Simulation summary

## monoclinic Hf2Ti2SnS10 [C2/m], nanosheet, 1 layer
r²SCAN+D3(BJ) results
average nearest-neighbor distance ⟨d_NN⟩: 2.465 Å
height difference Δz between the highest and lowest atoms: 2.992 Å
cell parameter a: 3.558 Å
lattice parameter b: 30.97 Å

## tetragonal MgSc3Ru2 (110) [P4/mmm], 4.5 Å film
r²SCAN results
average nearest-neighbor distance ⟨d_NN⟩: 2.644 Å
distance between the top and bottom atomic planes of the slab: 2.309 Å
shortest interatomic distance d_min: 2.528 Å

## orthorhombic WRhPt3Ni (110) [Cmcm], 8.1 Å film
r²SCAN results
average nearest-neighbor distance ⟨d_NN⟩: 2.585 Å
distance between the top and bottom atomic planes of the slab: 7.652 Å
shortest interatomic distance d_min: 2.388 Å

## triclinic Co5Ni7B4 [P1]
r²SCAN results
remark: doubtful: the cells may differ in a second way, such as a distortion that only some of them made, so their differences needn't come from the stated change
average nearest-neighbor distance ⟨d_NN⟩: 2.084 Å
mean nearest-neighbour (NN) distance of nickel for a coordination number of 2: 2.108 Å
mean nearest-neighbour (NN) distance of cobalt for a coordination number of 2: 2.131 Å

## InGa2AlP4 [P3m1], (11-20) surface, 3.9 Å film
HSE06 results
average nearest-neighbor distance ⟨d_NN⟩: 2.317 Å
distance between the top and bottom atomic planes of the slab: 2.658 Å
shortest interatomic distance d_min: 2.286 Å

## orthorhombic Y2Co2Zn (100) [Immm], 8.1 Å film
r²SCAN results
average nearest-neighbor distance ⟨d_NN⟩: 2.461 Å
distance between the top and bottom atomic planes of the slab: 6.239 Å
shortest interatomic distance d_min: 2.186 Å

## Li2O, (311)-oriented slab, about 14 Å thick, with Ag for the outermost Li
PBEsol results
average nearest-neighbor distance ⟨d_NN⟩: 1.933 Å
height difference Δz between the highest and lowest atoms: 14.03 Å
substituent–host NN distance in the slab: 2.034 Å

## In2Ga3AsSb4 [R3m], (11-20) surface, 6.6 Å film
r²SCAN results
average nearest-neighbor distance ⟨d_NN⟩: 2.624 Å
distance between the top and bottom atomic planes of the slab: 5.237 Å
shortest interatomic distance d_min: 2.414 Å

## monoclinic CoAlCl6 [C2], nanosheet, 1 layer
r²SCAN+rVV10 results
average nearest-neighbor distance ⟨d_NN⟩: 2.258 Å
height difference Δz between the highest and lowest atoms: 2.593 Å
cell parameter a: 5.827 Å

## VRh2Ga [P4/mmm], (110) surface, 7.9 Å film
r²SCAN results
average nearest-neighbor distance ⟨d_NN⟩: 2.532 Å
distance between the top and bottom atomic planes of the slab: 6.483 Å
shortest interatomic distance d_min: 2.425 Å

## tetragonal VW (110) [P4/nmm], 8.7 Å film
r²SCAN results
average nearest-neighbor distance ⟨d_NN⟩: 2.572 Å
distance between the top and bottom atomic planes of the slab: 6.457 Å
shortest interatomic distance d_min: 2.547 Å

## orthorhombic Y3GaSe2 (010) [Immm], 5.7 Å film
r²SCAN results
average nearest-neighbor distance ⟨d_NN⟩: 2.884 Å
distance between the top and bottom atomic planes of the slab: 3.439 Å
shortest interatomic distance d_min: 2.803 Å

## trirutile NiTa2O6 (001), 4.5 Å film
HSE06 results
average nearest-neighbor distance ⟨d_NN⟩: 1.860 Å
distance between the top and bottom atomic planes of the slab: 4.146 Å
shortest interatomic distance d_min: 1.800 Å

## Nb2VSi2 [P4/mbm], (100) surface, 13.0 Å film
r²SCAN results
average nearest-neighbor distance ⟨d_NN⟩: 2.491 Å
distance between the top and bottom atomic planes of the slab: 11.72 Å
shortest interatomic distance d_min: 2.400 Å

## AuAg5 [P4/mmm], (101) surface, 11.2 Å film
r²SCAN results
average nearest-neighbor distance ⟨d_NN⟩: 2.837 Å
distance between the top and bottom atomic planes of the slab: 10.08 Å
shortest interatomic distance d_min: 2.777 Å

## Ti3AuAl2 [Cmmm], (100) surface, 5.8 Å film
r²SCAN results
average nearest-neighbor distance ⟨d_NN⟩: 2.718 Å
distance between the top and bottom atomic planes of the slab: 3.916 Å
shortest interatomic distance d_min: 2.676 Å

## cubic VWMoRu (110) [F-43m], 6.5 Å film
r²SCAN results
average nearest-neighbor distance ⟨d_NN⟩: 2.590 Å
distance between the top and bottom atomic planes of the slab: 4.245 Å
shortest interatomic distance d_min: 2.569 Å

## triclinic CsInBr3 (010) [P-1], 7.5 Å film
HSE06 results
average nearest-neighbor distance ⟨d_NN⟩: 2.777 Å
distance between the top and bottom atomic planes of the slab: 5.436 Å
shortest interatomic distance d_min: 2.552 Å

## BaRh2In [P63/mmc], (10-10) surface, 12.0 Å film
r²SCAN results
average nearest-neighbor distance ⟨d_NN⟩: 2.675 Å
distance between the top and bottom atomic planes of the slab: 11.00 Å
shortest interatomic distance d_min: 2.583 Å

## trigonal IrCo (10-11) [P-3m1], 4.4 Å film
PBEsol results
average nearest-neighbor distance ⟨d_NN⟩: 2.366 Å
distance between the top and bottom atomic planes of the slab: 3.575 Å
shortest interatomic distance d_min: 2.259 Å

## orthorhombic CaAgGe2 (010) [Pnma], 10.8 Å film
r²SCAN results
average nearest-neighbor distance ⟨d_NN⟩: 2.639 Å
distance between the top and bottom atomic planes of the slab: 9.097 Å
shortest interatomic distance d_min: 2.428 Å

## monoclinic TaMoReS6 [Cm], nanosheet, 2 layers
HSE06+D3 results
average nearest-neighbor distance ⟨d_NN⟩: 2.383 Å
height difference Δz between the highest and lowest atoms: 9.480 Å
average spacing between adjacent layers: 6.326 Å

## monoclinic LiSeAsS (010) [Cm], 10.6 Å film
PBEsol results
average nearest-neighbor distance ⟨d_NN⟩: 2.357 Å
distance between the top and bottom atomic planes of the slab: 7.994 Å
shortest interatomic distance d_min: 2.178 Å

## Be2Re, (10-10)-oriented slab, about 11 Å thick, with Ga for the outermost Be
PBEsol results
average nearest-neighbor distance ⟨d_NN⟩: 2.273 Å
height difference Δz between the highest and lowest atoms: 11.05 Å
substituent–host NN distance in the slab: 2.481 Å